DFT results

1. gaseous Mo(CO)(N2), name: carbonyl(dinitrogen)molybdenum: ωB97M-V without VV10//ωB97X-D3(BJ) (remark: not checked against measurements; a ground state's spin is unsure) mean static electronic polarizability 16.5 Å³
2. gaseous SiF2I, name: difluoroiodosilyl radical: ωB97M-V without VV10//ωB97X-D3(BJ) (remark: not checked against measurements) mean static electronic polarizability 9.32 Å³